Simulation summary

HSEsol run on Cs12Hg11ZnSb12Se36 in Cm finished: net magnetization = 0.00 Bohr magnetons per atom
the study of adsorption in HSE06 (starting from r2SCAN's structures) run on K1 Mo3 Se3(101̄0) surface in P6₃/m (remark: at this coverage) finished: HSE06 ΔE_ads(H) = 1.06 eV, HSE06 adsorption energy of OH = 0.697 eV, atomic hydrogen adsorption energy minus OH adsorption energy with the HSE06 hybrid functional = 0.37 eV
DFT-r2SCAN run on Ba1 Mg8 Zn4 in I4/mmm finished: mass per unit volume = 3.55 g/cm3, formation energy ΔEcp relative to the most competing phases = 27 meV atom⁻¹, cohesive energy = 1.77 eV/atom, density of states at the Fermi energy = 0.37 per eV per atom
DFT-r2SCAN run on Al35 N36 Pd1 in P3m1 finished: formation energy per atom = -1.53 eV/atom
DFT-HSE06 run on K2Sn3O7 in Pnma finished: theoretical energy gap = 3.58 eV
r2SCAN, against HSE06's band edges run on La2 Mo2 O9 in P1, Znᵢ center finished: ionization energy of the deepest defect level, measured from the nearer band edge = 1.26 eV
r2SCAN+rVV10 run on LiSr4Ag3 in Pmm2 finished: formation energy per atom = -0.19 eV/atom
DFT-r2SCAN run on In2 O5 Pb1 in Pnma, no spin finished: atomic volume = 13.4 A^3/atom